{"compound": "Ta (elemental tantalum)", "space_group": "Im-3m", "method": "DFT (PBE)", "remark": "doubtful: it includes the strain energy of another functional's geometry", "relative energy vs. the P42/mnm polymorph [meV per atom]": -3.14}
{"compound": "B1 zinc monoxide", "method": "SevenNet-0+D3(BJ) (machine-learned potential)", "relative energy vs. the P42/mnm polymorph [meV per atom]": 51.58}
{"compound": "zinc-blende beryllium monoxide", "method": "PBEsol+D3(BJ)", "relative energy vs. the P42/mnm polymorph [meV per atom]": -18.48}
{"compound": "VS2", "space_group": "Pbcn", "method": "MACE-MPA-0 (machine-learned potential)", "relative energy vs. the P42/mnm polymorph [meV per atom]": -5.57}
{"compound": "MgO (magnesium monoxide)", "space_group": "P63/mmc", "method": "DFT (PBE)", "remark": "doubtful: it includes the strain energy of another functional's geometry", "relative energy vs. the P42/mnm polymorph [meV per atom]": 370.2}